Calculated properties

We ran r²SCAN on the (10-10) face of zirconium osmium arsenide ZrOsAs [P-62m] (22.7 Å slab) and found that its electronic DOS in a window of about ±0.2 eV centered on the Fermi energy is 0.497 states/eV per atom.
We ran optPBE-vdW on the (100) surface of Fe8Zn [I4/mmm] (8.4 Å film) and found that its electronic DOS in a window of about ±0.2 eV centered on the Fermi energy is 1.110 states/eV per atom, its near-E_F spin polarization is -43.81 % and its maximum atom-resolved spin moment is 2.867 Bohr magnetons.
When the (001) face of NaCl-type CeO (9.8 Å slab) is calculated with HSE03, the electronic DOS in a window of about ±0.2 eV centered on the Fermi energy is 0.741 states/eV per atom.
We ran AM05 on a (001) thin film of intermetallic YFe4Sn6 (film thickness ~9 Å, plane indexed on the ordered lattice, Si replacing the outermost Sn atoms) and found that its electronic DOS in a window of about ±0.2 eV centered on the Fermi energy is 0.946 states/eV per atom, its near-E_F spin polarization is -28.54 % and its maximum atom-resolved spin moment is 1.500 Bohr magnetons.
When Nb8Pt [I4/mmm] is calculated with r²SCAN, the electronic DOS in a window of about ±0.2 eV centered on the Fermi energy is 0.784 states/eV per atom.
When the (11-20) surface of YScSe2 [R3m] (7.6 Å film) is calculated with HSE, the electronic DOS in a window of about ±0.2 eV centered on the Fermi energy is 0.476 states/eV per atom.
When a (010) thin film of nickel silicide Ni5Si (roughly 11 Å in thickness, outermost Ni sites occupied by Pt) is calculated with MS1, the electronic DOS in a window of about ±0.2 eV centered on the Fermi energy is 0.634 states/eV per atom, the near-E_F spin polarization is -26.01 % and the maximum atom-resolved spin moment is 0.612 Bohr magnetons.
When the (010) surface of VS [Pnma] (7.9 Å film) is calculated with HSE, the electronic DOS in a window of about ±0.2 eV centered on the Fermi energy is 0.569 states/eV per atom.
We ran GGA-PBEsol on a (100) thin film of AlAsB2P2 (film thickness ~9 Å, plane indexed on the ordered lattice, Sb replacing the outermost As atoms) and found that its electronic DOS in a window of about ±0.2 eV centered on the Fermi energy is 0.151 states/eV per atom.
When a (100) film of PdZrAs2 (about 8 Å thick (on the ordered crystal's own axes), with Pt for the outermost Pd) is calculated with MGGAC, the electronic DOS in a window of about ±0.2 eV centered on the Fermi energy is 0.616 states/eV per atom.
When a (010) thin film of intermetallic TiV6Mo5 (~13 Å thick ({110} of the parent cubic lattice), outermost V replaced by Mn) is calculated with GGA-PBEsol, the electronic DOS in a window of about ±0.2 eV centered on the Fermi energy is 0.905 states/eV per atom and the near-E_F spin polarization is -5.08 %.
We ran EV93 on the (101) face of intermetallic Co2NiAl3 [P4/mmm] (10.7 Å slab) and found that its electronic DOS in a window of about ±0.2 eV centered on the Fermi energy is 0.748 states/eV per atom.
We ran HSE on the (110) face of zircon-type CrGdO4 (7.6 Å slab) and found that its electronic DOS in a window of about ±0.2 eV centered on the Fermi energy is 0.267 states/eV per atom, its near-E_F spin polarization is 100 % and its maximum atom-resolved spin moment is 6.953 Bohr magnetons.
When the (10-10) face of Ge2Mo3SiTi3 [P-62m] (12.0 Å slab) is calculated with DFT-LDA, the electronic DOS in a window of about ±0.2 eV centered on the Fermi energy is 0.844 states/eV per atom.
When the zirconium aluminum silicide Zr2AlSi2 [Immm] is calculated with DFT-LDA, the electronic DOS in a window of about ±0.2 eV centered on the Fermi energy is 0.435 states/eV per atom.
When intermetallic Sr2Ni3 [P-3m1] is calculated with r²SCAN+rVV10, the electronic DOS in a window of about ±0.2 eV centered on the Fermi energy is 0.798 states/eV per atom.